Calculated properties

Crystal  Symmetry  Functional  Density of electronic states g(E) within roughly 0.2 eV on either side of the Fermi level [states/eV per atom]
TiVGe4  F222  DFT (PBEsol)  0.460